First-principles data

According to HSE06, Mg$_{\mathrm{Al}}$–Zn$_{\mathrm{Al}}$ in alpha-aluminum oxide (space group R$\bar{3}$c, rhombohedral) (charge 0, spin 1, about C1 symmetry, nucleus: O with 3 Al at 1.87 to 2.00 Å and 1 Zn at 2.05 Å, 2.63 Å from the atom with the most spin) has a ¹⁷O isotropic hyperfine coupling constant of -11.0 MHz, an anisotropic part b of the ¹⁷O hyperfine interaction (A∥ = a$_{iso}$ + 2b) of -14.2 MHz, a net unpaired spin inside the atomic Voronoi polyhedron of 0.166 electrons, a s-orbital spin population in the atom's PAW sphere of 0.004 electrons and a p-orbital spin population in the atom's PAW sphere of 0.146 electrons.

According to r2SCAN on HSE06 geometries, Nb$_{\mathrm{Hf}}$–O$_{\mathrm{i}}$ in monoclinic hafnia (charge -2, spin 1/2, about C1 symmetry, nucleus: O with 2 Hf at 2.07 to 2.16 Å, 1 Nb at 2.08 Å and 2 O at 2.31 to 2.37 Å, part of the defect, 2.08 Å from the atom with the most spin) (remark: in a test radical the isotropic part was over 25% off the all-electron value) has a ¹⁷O isotropic hyperfine coupling constant of -4.11 MHz and an anisotropic part b of the ¹⁷O hyperfine interaction (A∥ = a$_{iso}$ + 2b) of -4.97 MHz.

At the PBEsol on HSE06 geometries level, C$_{\mathrm{O}}$–Hf$_{\mathrm{Zr}}$ in monoclinic zirconium dioxide (charge +3, spin 1/2, on the O site with 3 Zr at a mean 2.09 Å, about C1 symmetry, nucleus: O with 1 C at 1.38 Å and 2 Zr at 2.21 to 2.22 Å, 1.38 Å from the atom with the most spin) shows a ¹⁷O isotropic hyperfine coupling constant of -4.11 MHz, an anisotropic part b of the ¹⁷O hyperfine interaction (A∥ = a$_{iso}$ + 2b) of -18.0 MHz, an electric quadrupole interaction constant eQV_zz/h of O-17 of -6.67 MHz and a net unpaired spin inside the atomic Voronoi polyhedron of 0.111 electrons.